Q: What does DD-r2SCANH+SOC give for zinc germanate (Zn2GeO4) [Imma]?
A: The computed E_g is 4.10 eV.
In experiments on Zn2GeO4 (R-3), the band gap is 4.68 eV.

Q: What does r²SCAN give for RuPtO4 [Cmmm] (under an applied pressure of 4 GPa)?
A: The computed E_g is 0.00 eV.

Q: What does CAM-B3LYP give for In2Ga2PAs3 [P3m1]?
A: The computed E_g is 2.73 eV.

Task: estimate the HSE result for Ta4ZrNbW2Co4 [Amm2] ((001) biaxial strain, ε = +1.5%).
Answer: computed E_g 0.00 eV